Crystal	Symmetry	System	Theory	Remark	Result	measured
β-MoSi₂	-	-	PBEsol	-	cell length a 4.575 Å; lattice parameter c 6.567 Å; crystallographic density D_x 6.367 g/cm³; mean distance to the closest neighbouring atom 2.551 Å; minimum atomic pair distance r_min 2.546 Å	a = 4.596, c = 6.55 Å (β, CrSi2 type), density 6.32 g/cm³ (β, CrSi2 type)
LaY2LuO6	Cm	-	PBE	-	formation energy referenced to the Cm phases of La₃LuO₆ and Y₃LuO₆ 11.26 meV per atom	-
HfZr₂Se₅Te	Cm, monoclinic	-	PBE	doubtful: it includes the strain energy of another functional's geometry	enthalpy of formation -1.30 eV atom⁻¹	-
ordered Ba₀.₅Sr₀.₅NbO₃	Fm3̄m, cubic	neutral vacancy on the niobium sublattice, 30-atom cell, chemical potentials of the pure elements	PBE	-	E_f 2.56 eV	-
ordered Hg₀.₅Zn₀.₅Te (112̄0) surface	R3m, rhombohedral	8.9 Å thick layer	HSEsol	-	electron affinity χ 3.81 eV	-
Ti3NbAl2C2	P3m1	neutral Al vacancy (next to 6 Al, 3 Nb and 3 Ti), 32-atom cell	PBE	-	density of states N(E) averaged over approximately E_F ± 0.4 eV 0.478 states/eV per atom	-
HfZr3S12	-	sheet	PBE	-	electron affinity χ 4.88 eV	-
LaIrNiAs₂ (1 0 0) surface	P4/nmm, tetragonal	4.4 Å thick layer	MACE-MPA-0 (machine-learned potential)	-	surface energy 0.84 J/m2	-